Task: estimate the HSE result for SnGe3Si12 in P1 (remark: doubtful: the cell isn't fully relaxed).
Answer: computed maximum gap around the Fermi energy 0.501 eV and computed occupied-unoccupied gap 0.501 eV

Q: What does vdW-DF2 give for Sn substituting for In in LiCuIn2Se4 in I-42m (1 in 8) (remark: doubtful: it includes the strain energy of another functional's geometry)?
A: The substitution energy E$_{sub}$ is 0.7 eV.

Q: What does PET-OMAD-S (machine-learned potential) give for Se substituting for P in La8P3NS3 in R-3m (1 in 6)?
A: The substitution energy E$_{sub}$ is -0.8 eV.

Q: What does PBEsol+SOC give for a (001) film of Pd4Ni (about 9 Å thick ({100} on the underlying cubic axes), with Li for the outermost Pd)?
A: The DOS within ~0.2 eV of E$_{F}$ is 0.961 states/eV per atom, the largest local magnetic moment (spin contribution) is 0.547 Bohr magnetons and the highest atom-resolved orbital moment m$_{L}$ in absolute value is 0.053 Bohr magnetons.

Task: estimate the N12 result for a neutral Fe monovacancy (VFe) in Fe-langasite Ba$_{3}$Fe$_{3}$Si$_{2}$TaO$_{14}$ (46-atom cell, chemical potentials of the pure elements) (remark: not the ground state; doubtful: it includes the strain energy of another functional's geometry).
Answer: E$_{form}$ 4.5 eV

Q: What does r²SCAN give for the (10$\bar{1}$0) face of YNb$_{2}$B$_{6}$ in No. 191 (slab thickness = 4.7 Å)?
A: The work function Φ is 4.8 eV.

Q: What does HSE give for the (110) face of Rb$_{2}$PdF$_{3}$Cl in No. 38 (slab thickness = 7.1 Å)?
A: The computed bandgap is 4.0 eV.

Q: What does r2SCAN+D3(BJ) give for Bi at the Se position (BiSe) in WSSe in No. 187 (25% Bi-doped)?
A: The unit-cell edge length a is 3.231 Å, the unit-cell parameter c is 13.13 Å, the avg. dopant–NN distance (3 neighbors) is 2.955 Å and the ΔV/V (per-atom volumes) is 3.029 %.